Simulation summary

Compound, Symmetry, System, Functional, Remark, Result, experimental value
BaBe₃O₄, #190, -, r2SCAN meta-GGA, -, cell volume per atom 10.8 Å³ per atom, -
Ca₂Al₂S₅, #15, (100) facet, r2SCAN meta-GGA, -, surface energy σ 0.32 J/m², -
MnCo₁₀Al₉, #87, -, r2SCAN meta-GGA, -, formation energy per atom -0.49 eV/atom, -
HfZr₂TaC₂N₂, #65, H interstitial defect, r2SCAN meta-GGA, in a cell of 16 atoms, binding energy of a single interstitial H atom -1.68 eV; volume change on inserting one H atom 3.0 Å³, -
Li4Zr4O3, R-3m, -, r2SCAN meta-GGA, -, cell volume per atom 13.0 Å³ per atom, -
Co₂Ni₅Ga₄Sb₄, #166, -, r2SCAN meta-GGA, -, rigidity modulus 66 GPa; Young's modulus 170 GPa, -
CrNb₁₀VAsTe₁₅, #6, "(101̄) facet, slab: large", RPBE, -, RPBE adsorption energy of N -1.16 eV, -
CsAlO(TeO₃), #33, (111) facet, r2SCAN meta-GGA, perhaps lowered by a distortion, surface energy σ 0.61 J/m², -
SiC, Pbca, -, HISS, -, band gap calculated with HISS 3.87 eV; calculated HISS minimum direct gap minus fundamental gap 0.07 eV, SiC (2H): band gap = 3.33 eV (low temperature)
Ba3Ca3CuSb2, P-62m, -, r2SCAN meta-GGA, -, formation energy per atom -0.73 eV/atom, -
delafossite AgAlO2, R-3m, -, r2SCAN meta-GGA, -, D_calc 6.30 g/cm^3; formation energy ΔEcp relative to the most competing phases -59 meV/atom; cohesive energy 5.21 eV/atom, -
Sc₂Ni₆B, #225, -, r2SCAN meta-GGA, another defect is cheaper, formation energy of the most stable exchange antisite pair 2.39 eV, -
TaPd₆Cu₂, #162, -, r2SCAN meta-GGA, -, rigidity modulus 54 GPa; Young's modulus 147 GPa, -
Ba₅Hg₃O, #129, -, r2SCAN+rVV10, -, cell volume per atom 33.8 Å³ per atom, -
BiInO₃, #161, -, r2SCAN meta-GGA, -, net magnetic moment μ 0.00 μB per atom, -
Sr₃MgCdSb₂Te₂, #156, -, r2SCAN+rVV10, -, cell volume per atom 33.4 Å³ per atom, -